DFT results

* monoclinic SnSi4C3Ge2 (Cm): HSE12 volume 14.9 Å³/atom
* tetragonal MgCsRbBrCl3 (I4mm), +3% equibiaxial strain in (001), other strain components zero: PBEsol+D3(BJ)+SOC (remark: without LO-TO splitting) top optical phonon 280 cm-1
* trigonal Mo6N (P-31m): r²SCAN-L density of states within about 0.2 eV of the Fermi level 0.894 states/eV per atom
* rhombohedral ordered HgS0.2Te0.8 (R3m): r2SCAN lattice constant a 4.562 Å, lattice constant c 55.81 Å, density 7.652 g/cm³, mean distance to the nearest neighbour 2.760 Å